Simulation summary

crystal  symmetry  case  functional  remark  result
YAG (Y3Al5O12)  Ia-3d  Ta on Y's site  r²SCAN with HSE06 band edges  -  (2+/+) thermodynamic transition level above the valence band edge 3.56 eV; (2+/+) thermodynamic transition level below the conduction band edge 2.69 eV; (+/0) thermodynamic transition level above the valence band edge 4.99 eV; donor ionization energy (+/0) 1.26 eV; acceptor ionization energy (0/−) 6.08 eV; (0/−) thermodynamic transition level below the conduction band edge 0.17 eV
orthorhombic BaNb2O6  Pbam  O interstitial  DD-RSH-CAM  -  (2+/0) thermodynamic transition level above the valence band edge 2.04 eV; (2+/0) thermodynamic transition level below the conduction band edge 3.09 eV; (0/2−) thermodynamic transition level above the valence band edge 3.08 eV; (0/2−) thermodynamic transition level below the conduction band edge 2.05 eV
monoclinic GeS3Si  P2_1/c  S interstitial  r²SCAN+rVV10 with HSE06 band edges  further charges may be stable  (2+/0) thermodynamic transition level above the valence band edge 0.56 eV; (2+/0) thermodynamic transition level below the conduction band edge 2.34 eV; (0/2−) thermodynamic transition level above the valence band edge 1.24 eV; (0/2−) thermodynamic transition level below the conduction band edge 1.66 eV
cubic OSZr  -  antisite S on the O sublattice  HSE  further charges may be stable  (4+/2+) thermodynamic transition level above the valence band edge 0.48 eV; (4+/2+) thermodynamic transition level below the conduction band edge 3.06 eV; (2+/0) thermodynamic transition level above the valence band edge 0.86 eV; (2+/0) thermodynamic transition level below the conduction band edge 2.68 eV
wolframite-type MgO4W  -  Mg vacancy  r²SCAN with HSE06 band edges  further charges may be stable  (−/2−) thermodynamic transition level above the valence band edge 1.35 eV; (−/2−) thermodynamic transition level below the conduction band edge 3.49 eV
orthorhombic CsF4Sb  Pbam  Ba replacing Cs, 4h site at (0.14, 0.76, 0.5)  HSE  -  (+/−) thermodynamic transition level above the valence band edge 4.36 eV; (+/−) thermodynamic transition level below the conduction band edge 1.48 eV
rhombohedral O6ScY3  R-3  Mg replacing Sc, Wyckoff site 3a, x = 0, y = 0, z = 0  HSE  -  (2+/+) thermodynamic transition level above the valence band edge 0.04 eV; (2+/+) thermodynamic transition level below the conduction band edge 6.15 eV; (+/−) thermodynamic transition level above the valence band edge 0.87 eV; (+/−) thermodynamic transition level below the conduction band edge 5.31 eV
2H-Se2W  P6_3/mmc  Ta–vacancy complex (Ta(W)–V(W))  HSE  Ta_W–v_W(-3) may not be converged  (2−/3−) thermodynamic transition level above the valence band edge 1.28 eV; (2−/3−) thermodynamic transition level below the conduction band edge 0.17 eV